SrCaZn2As3(10-1) (#12) | DFT (r2SCAN) | surface energy 0.60 J/m²